We ran r2SCAN+D3(BJ) on RbPaF₆ in No. 67 (at 5 GPa) (remark: doubtful) and found that its electron effective mass is 6.39 m0.
We ran DFT-HSE06 on ordered K₀.₄Na₀.₆Br in No. 12 and found that its theoretical minimum vertical band gap is 5.066 eV.
We ran DFT-HSE06 on BaPdGa in P21/c and found that its E_form is -0.7 eV/atom.
When ZrNiAuSi2 in I-4m2 is calculated with DFT-r2SCAN, the compression modulus is 168 GPa.
When SnSc2Se2Te2 in C2 (C2 order) is calculated with mTASK (remark: doubtful), the orientationally averaged effective hole mass (harmonic average) is 0.367 m0.
We ran PBEsol+DMFT on Rb3TcH6 in Fm-3m and found that its largest screened d-shell local moment in the paramagnetic phase is 2.098 Bohr magnetons and its maximum equal-time d-shell moment is 2.375 Bohr magnetons.
When CuAu-ordered Ga2PAs in P-4m2 (-2% biaxial strain in the (001) plane) is calculated with DFT-PBEsol, the εzz (z normal to the (001) plane) is 1.765 %.
We ran BEEF-vdW on InGa₃BP₅ in No. 160 (remark: doubtful: it includes the strain energy of another functional's geometry) and found that its E_form is -0.2 eV/atom.
We ran SevenNet-l3i5 (machine-learned potential) on Mg₃TeSe₂ in No. 71 and found that its Hill-averaged shear modulus GH is 29.85 GPa, its modulus of elasticity (Hill average) is 75.61 GPa, its VRH Poisson's ratio is 0.267, its isotropic aggregate VP is 4.640 km/s, its vt (polycrystal) is 2.617 km/s and its Debye temperature derived from elastic moduli is 305.8 K.
When C₂H₆Hg₂O₆S₂ in No. 15 (at 6 GPa) is calculated with r2SCAN+D3(BJ), the cell volume per atom is 10 Å^3/atom.
We ran SevenNet-l3i5 (machine-learned potential) on La₃Cu₂ in No. 139 (remark: doubtful: it relaxed to a cell whose proportions differ from the given one's by over 8%) and found that its minimum optical phonon frequency ω_min at the Γ point (imaginary modes negative) is 36.21 1/cm.
When Cu₂HgSnSeTe₃ in No. 8 is calculated with SevenNet-0 (machine-learned potential), the minimum optical phonon frequency ω_min at the Γ point (imaginary modes negative) is 35.45 1/cm.